Computed values

* *Mo(N(CH<sub>3</sub>)<sub>2</sub>)4 → *Mo(CH<sub>3</sub>NCH<sub>2</sub>)(N(CH<sub>3</sub>)<sub>2</sub>)3 + *H over Si/Mo(110) (Si precoverage 11.4 atoms/nm²), slab area 1.75 × 10⁻¹⁴ cm² per cell: r2SCAN+rVV10//rev-vdW-DF2 (remark: the same calculation in rev-vdW-DF2 missed its lab check on clean surfaces' barriers; includes a transfer of charge that depends on the cell, and is probably overstated) forward activation barrier from the adsorbed reactant 0.58 eV
* cyclo[CH(CH<sub>2</sub>CH<sub>3</sub>)CH<sub>2</sub>CH<sub>2</sub>CH<sub>2</sub>CH<sub>2</sub>]_ads → cyclo[C(CH<sub>2</sub>CH<sub>3</sub>)CH<sub>2</sub>CH<sub>2</sub>CH<sub>2</sub>CH<sub>2</sub>]_ads + H_ads at the iridium (211) surface: r2SCAN+rVV10//rev-vdW-DF2 (remark: the same calculation in rev-vdW-DF2 missed its lab check) forward activation barrier from the adsorbed reactant 0.33 eV, transition-state energy referenced to the vapor-phase reactant -0.92 eV